α-cristobalite SiO2(101) with 4.9 single silanols per nm², band of the torsion of OH bonded to Si (one mode per cell) at the reacting site after the step O-H* + Mo(NtBu)2(NMe2)2 → O-Mo(NtBu)2(NMe2)* + HNMe2, 1.6 nm² cell
functional: PBEsol
remark: not checked against measurements; the product may have lower forms
infrared intensity (per cell, field normal to the surface): 17 km/mol

p(2×2) buckled-dimer reconstruction of clean Si(100), band of the antisymmetric deformation of CH3 bonded to N (mixed with the antisymmetric deformation of CH3 bonded to C; scissor of CH2 bonded to C and N; 10 modes per cell) at the reacting site after the step Hf(NEtMe)4 → Hf(NEtMe)3* + NEtMe*, in-plane cell area of 1.2 nm²
functional: PBEsol
remark: not checked against measurements; the product may have lower forms; rough, from few k-points
infrared intensity (per cell, summed over both in-plane directions): 230 km/mol